Computed values

| formula | space group | functional | remark | E_form [eV atom⁻¹] |
|---|---|---|---|---|
| LiAsVO4 | Cmcm | PBE+U | - | -2.10 |
| TaTi2C2Si | P-6m2 | WC | doubtful: it includes the strain energy of another functional's geometry | -0.82 |